Calculated properties

crystal & symmetry & case & theory & remark & result \\
\hline
amorphous phase of In-Ga-Zn-O with 5:1:3 cation stoichiometry & - & O atom (bonded to 3 In; to 3 In and 1 Ga without the defect; 3.56 Å from the defect) at interstitial H (charge -1; as a hydroxyl; nearest metals In at 2.3 Å, Zn at 2.5 Å, In at 2.5 Å, In at 2.7 Å and Zn at 3.0 Å) & HSE06 on r²SCAN geometries & such values missed their lab check; a learned potential made the glass; metals trap two of the electrons, and in HSE06 such forms are almost never as stable as charge +1; includes a lasting rearrangement of the glass & electric quadrupole coupling constant C_Q of the O-17 nucleus 4.49 MHz \\
beryllia & P6$_{3}$mc, hexagonal & B4 structure, fully relaxed (pure) shear in the (0001)[2$\bar{1}$$\bar{1}$0] system & r2SCAN & - & effective elastic constant of the slowest sound wave at shear strain γ = 28% 23.7 GPa \\
gallium zinc oxide (amorphous, 2 Ga per 1 Zn) & - & O atom (bonded to 2 Ga; 3.47 Å from the defect) at an O vacancy (charge 0; the missing O was bonded to 2 Ga and 1 Zn; nearest metals Ga at 1.7 Å, Zn at 1.7 Å, Ga at 2.4 Å, Ga at 3.2 Å and Ga at 3.5 Å) & HSE06 on r²SCAN geometries & such values missed their lab check; a learned potential made the glass & electric quadrupole coupling constant C_Q of the O-17 nucleus 4.70 MHz \\
surface step Co(CO)(NO)(ads) → Co(NO)(ads) + CO(ads) on Al/Co-terminated CoAl(110) with a preadsorbed O coverage of 11.0 nm⁻² & - & in-plane cell area 0.91 nm² & harmonic transition-state theory on optB88-vdW//rev-vdW-DF2 & the same calculation in rev-vdW-DF2 missed its lab check on clean surfaces' barriers; the surface itself rearranges; the layer rearranges into a higher form than its reference, and a lower one may exist; the program warned about an electronic state & log₁₀(k_−1/s⁻¹), reverse step, per site with θ = 1 for each reacting adsorbate, T = 300 °C 3.7 \\